Simulation summary

* La/N co-doped SrZrO3 perovskite (1 La replacing Sr and 1 N replacing O per 8 f.u.), unstressed, most stable arrangement identified, Pm space group: r2SCAN+rVV10 (remark: not checked against measurements) mean bond distance around Sr 2.669 Å, minimum bond length around Sr 2.479 Å, effective coordination number of Sr 7.7, maximum atomic displacement of Sr relative to its ideal position 0.24 Å, mean bond distance around La 2.577 Å, minimum bond length around La 2.361 Å
* defective SrZrO3 in the perovskite structure with 1 O vacancy and 2 Zr-site Er per 8 f.u., unstressed, most stable arrangement identified, Pm space group: r2SCAN+rVV10 (remark: not checked against measurements) mean bond distance around Sr 2.652 Å, minimum bond length around Sr 2.440 Å, effective coordination number of Sr 7.2, maximum atomic displacement of Sr relative to its ideal position 0.30 Å, mean bond distance around Zr 2.103 Å, minimum bond length around Zr 2.084 Å
* Ca/Hf co-doped SrTiO3 perovskite (1 Ca replacing Sr and 1 Hf replacing Ti per 8 f.u.), one SQS realization, zero-stress geometry, s.g. P1: r2SCAN+rVV10 (remark: not checked against measurements) mean bond distance around Sr 2.713 Å, minimum bond length around Sr 2.519 Å, effective coordination number of Sr 10.6, maximum atomic displacement of Sr relative to its ideal position 0.11 Å, mean bond distance around Ca 2.612 Å, minimum bond length around Ca 2.411 Å